Computed values

an adatom of Ag on free-standing monolayer 2H-WSe2 was studied in dielectric-dependent range-separated hybrid r2SCAN (remark: such values missed their lab check), where its (1+/0) level relative to the valence band maximum equals 1.02 eV, its (1+/0) level's depth below the conduction band minimum equals 1.56 eV, its position of the +1/0 defect transition level relative to E_vac equals -4.75 eV, its (0/1−) level relative to the valence band maximum equals 2.39 eV, its (0/1−) level's depth below the conduction band minimum equals 0.19 eV and its position of the 0/-1 defect transition level relative to E_vac equals -3.38 eV.

Within r2SCAN+rVV10, Re on Mo's site beside an adatom of H in free-standing monolayer 2H-MoS2 (remark: such values missed their lab check) is found to have a (2+/1+) level relative to the valence band maximum of -0.04 eV, a (2+/1+) level's depth below the conduction band minimum of 1.80 eV, a position of the +2/+1 defect transition level relative to E_vac of -6.20 eV, a (1+/0) level relative to the valence band maximum of 0.52 eV, a (1+/0) level's depth below the conduction band minimum of 1.25 eV and a position of the +1/0 defect transition level relative to E_vac of -5.64 eV.

Within DD-RSH-CAM, Be_{Al} in alpha-alumina (space group R-3c) (remark: the host's gap may be too wide; this method missed its lab check) is found to have a (0/1−) level relative to the valence band maximum of 2.65 eV and a (0/1−) level's depth below the conduction band minimum of 7.33 eV.

Within DFT-r2SCAN, V_{Ga} in CuAu-I ordered InGaAs2 (space group P-4m2) (spin state with total moment 0 μB for defect charge -1 and 1 μB for defect charge -2) (remark: the spin is unsure; may be a broken-symmetry spin state; depends on the cell's size; this method missed its lab check) is found to have a (1−/2−) level relative to the valence band maximum of 0.24 eV and a (1−/2−) level's depth below the conduction band minimum of 0.06 eV.

Within DD-RSH-CAM, Ir_{Si} in orthorhombic disilicon dinitride oxide (Si2ON2) (space group Cmc2_1) (remark: spin-orbit coupling matters here, and is left out; less sure for a partly filled d or f shell; the carriers may be the host's own; a charge may not be stable; the host's gap may be too wide) is found to have a (2+/1+) level relative to the valence band maximum of 0.61 eV and a (2+/1+) level's depth below the conduction band minimum of 7.50 eV.

Rh on Si's site in beta-Si3N4 (space group P63/m) (net spin 0 μB at charge +1 and 1 μB at charge 0) was studied in DFT-r2SCAN (remark: this method missed its lab check), where its (1+/0) level relative to the valence band maximum equals 0.72 eV and its (1+/0) level's depth below the conduction band minimum equals 4.27 eV.

Within r2SCAN with HSE06 band edges, Si_{Hf} in triclinic HZO (HfZrO4) (space group P-1) (ordered alloy) (remark: the host's gap may be too narrow; the carriers probably lie mostly on the host's atoms) is found to have a (0/1−) level relative to the valence band maximum of 4.59 eV and a (0/1−) level's depth below the conduction band minimum of 0.79 eV.

Ta on Ga's site in GaAl7N8 (space group Cm) (an ordered alloy) was studied in G₀W₀@r2SCAN + r2SCAN relaxation energies (remark: spin-orbit coupling matters here, and is left out; less sure for a partly filled d or f shell; the host's gap may be too narrow; not converged with the cell's size; not checked against measurements), where its (2+/1+) level relative to the valence band maximum equals 3.59 eV.

As on Si's site next to a vacancy of O in alpha-quartz SiO2 (space group P3221) (net spin 1 μB at charge +2 and 0 μB at charge +1, in a metastable form at charge +1) was studied in HISS (remark: it has rearranged away from the named sites; an unsure charge correction; this method missed its lab check), where its (2+/1+) level relative to the valence band maximum equals 1.66 eV and its (2+/1+) level's depth below the conduction band minimum equals 7.32 eV.

Within DFT-r2SCAN, Zn_{C} in cubic carbon (C) (space group Fd-3m) (most stable geometry for each charge state) is found to have a (1−/2−) level relative to the valence band maximum of 2.60 eV, a shift per unit pressure of the (-1/-2) defect level measured from the valence band edge, ET − EV of 2 meV/GPa and a pressure coefficient of the depth of the (-1/-2) charge transition level below the conduction band edge of 3 meV/GPa.

Sr_{Si} in tetragonal GeSi3 (space group P-4m2) (ordered alloy, Wyckoff 2g, site coordination 2 Si + 2 Ge, d_avg = 2.38 Å) was studied in DFT-HSE06 (remark: this method missed its lab check), where its (1+/0) level relative to the valence band maximum equals 0.25 eV and its (1+/0) level's depth below the conduction band minimum equals 0.67 eV.

Within r2SCAN+rVV10, interstitial N inside the layer in free-standing monolayer 1T-SnSe2 (remark: the same atoms are lower as another defect; such values missed their lab check) is found to have a (0/1−) level relative to the valence band maximum of 0.78 eV, a (0/1−) level's depth below the conduction band minimum of 0.32 eV and a position of the 0/-1 defect transition level relative to E_vac of -5.55 eV.

Within DFT-HSE06, Fe_{i} in t-zirconia (remark: a lower state may be missing; less sure for a partly filled d or f shell; the host's gap may be too narrow; this method missed its lab check) is found to have a (5+/3+) level relative to the valence band maximum of 1.84 eV, a (5+/3+) level's depth below the conduction band minimum of 3.90 eV, a (3+/2+) level relative to the valence band maximum of 2.42 eV, a (3+/2+) level's depth below the conduction band minimum of 3.32 eV, a (2+/1+) level relative to the valence band maximum of 3.40 eV and a (2+/1+) level's depth below the conduction band minimum of 2.34 eV.

C_{P} in ZB indium phosphide was studied in HSE06 + a hydrogenic model with r2SCAN's band mass (remark: not checked against measurements), where its (0/1−) level relative to the valence band maximum equals 0.04 eV and its (0/1−) level's depth below the conduction band minimum equals 1.37 eV. As measured, InP (F-43m) has a defect level above the valence band of 41 meV (for C, acceptor, P site) and a defect level above the valence band of 41.3 meV (for C, acceptor, P site).

Within r2SCAN with HSE06 band edges, K_{C} in zinc blende silicon carbide (remark: an unsure finite-size correction) is found to have a (4+/3+) level relative to the valence band maximum of 0.59 eV, a (4+/3+) level's depth below the conduction band minimum of 1.64 eV, a (3+/2+) level relative to the valence band maximum of 1.30 eV and a (3+/2+) level's depth below the conduction band minimum of 0.93 eV.

C on Cl's site in free-standing monolayer BiOCl was studied in rev-vdW-DF2 (remark: the same atoms are lower as another defect; its spin or shape changed in this method; such values missed their lab check), where its (2+/2−) level relative to the valence band maximum equals 2.32 eV, its (2+/2−) level's depth below the conduction band minimum equals 0.43 eV and its position of the +2/-2 defect transition level relative to E_vac equals -5.34 eV.